Computed values

[r2SCAN] Sc2FeIr (space group Fm-3m): volume = 16.6 Å³ per atom
[r2SCAN] Mg6Pd (space group Cmcm): volume = 20.6 Å³ per atom
[r2SCAN+D4] GaGeH3CO3 (space group R-3): volume = 11.8 Å³ per atom
[r2SCAN+U] V4WMo3O22 (space group Cc): volume = 13.1 Å³ per atom
[r2SCAN+rVV10] ZrGe8Si3Se24 (space group P1): volume = 27.1 Å³ per atom
[r2SCAN] LiCuSi2B12 (space group Pc): volume = 8.8 Å³ per atom
[r2SCAN+rVV10] CdAs2 (space group I4122): volume = 24.9 Å³ per atom
[r2SCANh] CaBe8N6 (space group P-6): volume = 7.9 Å³ per atom